Calculated properties

Q: What does r2SCAN on r2SCAN+rVV10 geometries give for a surface O atom (bonded to C and Si; 0.8 Å below the surface's top heavy atom; one of 4 alike) of α-cristobalite SiO₂(101) with a surface OCH₃ density of 4.9 nm⁻²?
A: The ground-state Bader charge of O is -1.40 e and the final-state Bader charge of O, including the core-hole charge is -0.78 e.

Task: estimate the r2SCAN on r2SCAN+rVV10 geometries result for a surface O atom (bonded to 3 Hf, and to Si of the adsorbate; 0.9 Å below the adsorbate-free surface's top heavy atom) beside intact adsorbed SiPh(OMe)3 on hydroxylated (-111) surface of monoclinic HfO₂ with 2.3 terminal and 2.3 bridging OH groups per nm² (areal coverage of 0.76 per square nanometer).
Answer: ground-state Bader charge of O -1.43 e and final-state Bader charge of O, including the core-hole charge -0.87 e